compound, symmetry, case, functional, remark, result
InGaZnO₄, P2/m, "substitutional Hf on the In site complexed with a Ga monovacancy (Hf_In–V_Ga), ordered alloy phase", HSE06, the host may rearrange around Hf_In–v_Ga(+1); Hf_In–v_Ga can rearrange into a lower defect, metastable (+1/0) thermodynamic transition level above the valence band edge 1.50 eV; metastable (+1/0) thermodynamic transition level below the conduction band edge 1.48 eV
Y₃Ir₂PdSn₃(101̄0) surface, P6̄2m, a half layer of YPdSn termination above Sn, r²SCAN, -, specific surface energy 1.32 J m⁻²